First-principles data

triclinic Ru$_{11}$TcO$_{47}$Br (P1, no. 1), gap: HSE06, wavelength: 589, thickness: 500 / r²SCAN with independent particles and HSE06's gap / polarization-dependent absorption edge shift 0.12 eV / abs. coeff. (589 nm) 0.00 per μm / photovoltaic efficiency limit for an absorber thickness of 500 nm 4.8 % / ion-clamped dielectric constant within the independent-particle approximation (IPA) 5.21 / V$_d$ 8.4